Calculated properties

r2SCAN+U predicts that Gd<sub>3</sub>BiTi<sub>4</sub>O<sub>14</sub> (P2<sub>1</sub>) has a ρ of 6.83 g cm⁻³ and an E<sub>hull</sub> (compound itself excluded from the hull) of 13 meV atom⁻¹.
r2SCAN gives Ti<sub>4</sub>VN<sub>3</sub> (C2/m) a ρ of 5.22 g cm⁻³, a cohesion energy of 6.19 eV/atom and a DOS at E<sub>F</sub> of 0.414 per eV per atom.
r2SCAN gives TaWCuAl5 (Pmm2) a ρ of 7.87 g cm⁻³, an E<sub>hull</sub> (compound itself excluded from the hull) of 59 meV atom⁻¹, a cohesion energy of 4.95 eV/atom and a DOS at E<sub>F</sub> of 0.24 per eV per atom.
r2SCAN+U gives Na6Fe3(PO4)4 (P-1) a ρ of 3.46 g cm⁻³ and an E<sub>hull</sub> (compound itself excluded from the hull) of 28 meV atom⁻¹.
r2SCAN predicts that ScZrTa<sub>2</sub>N<sub>4</sub> (P-3m1) has a ρ of 10.46 g cm⁻³, an E<sub>hull</sub> (compound itself excluded from the hull) of 82 meV atom⁻¹ and a DOS at E<sub>F</sub> of 0.37 per eV per atom.
r2SCAN+rVV10 gives TlBiSb (Imm2) a ρ of 9.35 g cm⁻³, an E<sub>hull</sub> (compound itself excluded from the hull) of 51 meV atom⁻¹, a cohesion energy of 2.51 eV/atom and a DOS at E<sub>F</sub> of 0.49 per eV per atom.
revTPSS predicts that La<sub>2</sub>NiIrSi<sub>2</sub> (Imm2) has a ρ of 7.87 g cm⁻³ and a DOS at E<sub>F</sub> of 0.72 per eV per atom.
r2SCAN+rVV10 gives Mg(C2H3O2)2·2H2O (C2/c) a ρ of 1.63 g cm⁻³ and a cohesion energy of 4.48 eV/atom.